[rev-vdW-DF2] substitutional Al on the Hf site in freestanding 1T-HfS2 monolayer (remark: depends on the cell's size; a carrier spreads over the cell; one charge is never the lowest in HSE06 (negative U); such values missed their lab check): E(+1/0) - E_VBM = -0.47 eV, E_CBM - E(+1/0) = 1.69 eV, vacuum-aligned ε(+1/0) = -6.99 eV, E(0/-1) - E_VBM = 0.22 eV, E_CBM - E(0/-1) = 1.00 eV, vacuum-aligned ε(0/-1) = -6.30 eV
[r2SCAN with HSE06 band edges] tetragonal PbTiO3 (P4mm, #99), carbon interstitial defect (remark: a lower state may be missing; the host's gap is unsure): E(-1/-2) - E_VBM = 2.48 eV, E_CBM - E(-1/-2) = 0.57 eV
[DFT-HSE06] Ti_W in free-standing monolayer 2H-WSe2 (remark: such values missed their lab check): E(-1/-2) - E_VBM = 1.63 eV, E_CBM - E(-1/-2) = 0.44 eV, vacuum-aligned ε(-1/-2) = -3.84 eV
[r2SCAN with HSE06 band edges] α-Al2O3 (R-3c, #167), iron interstitial defect (remark: a lower state may be missing; less sure for a partly filled d or f shell; an unsure finite-size correction; the carriers may be the host's own; a charge may not be stable; the host's gap may be too narrow): E(+4/+3) - E_VBM = 0.57 eV, E_CBM - E(+4/+3) = 7.54 eV
[HSE06 + a hydrogenic model with r2SCAN's band mass] rhombohedral Sb2Te3, arsenic atom occupying a tellurium lattice site, 6c site, 3-fold coordinated by antimony, average site–Sb distance 3.00 Å (remark: an unsure finite-size correction; spin-orbit coupling matters here, and is left out; this method missed its lab check): E(0/-1) - E_VBM = 0.00 eV, E_CBM - E(0/-1) = 0.43 eV
[DD-r2SCAN] Si-I, nitrogen interstitial defect, total magnetic moment 1 μB for q = 0 and 0 μB for q = -1, metastable configuration at q = -1: E(0/-1) - E_VBM = 1.06 eV, E_CBM - E(0/-1) = 0.09 eV
[DD-r2SCAN] wurtzite GaN (P63mc, #186), tungsten interstitial defect, total magnetic moment 2 μB for q = +2 and 1 μB for q = +1, metastable configuration at q = +1: E(+2/+1) - E_VBM = 3.12 eV, E_CBM - E(+2/+1) = 0.57 eV
[DD-r2SCAN] C-type Y2O3, oxygen–oxygen defect pair (O_i–O_i), most stable configuration of each charge state (remark: the pair may not be bound; not checked against measurements): E(+2/+1) - E_VBM = 1.02 eV, ∂(ε(+2/+1) − E_VBM)/∂P = -13 meV/GPa, pressure coefficient of EC − ε(+2/+1) = 42 meV/GPa
[DD-r2SCAN] baddeleyite (ZrO2), germanium atom occupying a zirconium lattice site, spin magnetic moments of 0 and 1 μB in charge states 0 and -1, respectively (remark: one charge is never the lowest (negative U)): E(0/-1) - E_VBM = 4.38 eV, E_CBM - E(0/-1) = 1.63 eV
[DFT-HSE06] rhombohedral MoS2, hydrogen atom occupying a sulfur lattice site, Wyckoff 3a site, 3-fold coordinated by Mo, mean neighbour distance 2.40 Å (remark: this method missed its lab check): E(0/-1) - E_VBM = 0.61 eV, E_CBM - E(0/-1) = 0.73 eV
[r2SCAN+rVV10] Ga on In's site in free-standing monolayer InSe (remark: the carrier is lower when delocalised; such values missed their lab check): E(+2/+1) - E_VBM = -1.04 eV, E_CBM - E(+2/+1) = 3.11 eV, vacuum-aligned ε(+2/+1) = -7.31 eV
[DFT-HSE06] Ge4Se3S (P-1), interstitial Al, an ordered alloy (remark: a lower state may be missing; this method missed its lab check): E(+3/+1) - E_VBM = 0.42 eV, E_CBM - E(+3/+1) = 1.04 eV